Calculated properties

We ran r2SCAN on tetragonal Mn2RuAg [#139] and found that its largest atomic magnetic moment is 3.95 Bohr magnetons, its spontaneous magnetization is 0.00 T, its magnitude of the spin polarisation of the Fermi-level density of states is 0.00 % and its energetic preference for ferromagnetism over the lowest-lying alternative ordering is -91 meV per magnetic atom.
We ran r2SCAN on the (0001) surface plane of trigonal Au2Al3Bi [#164] and found that its WF is 3.97 eV.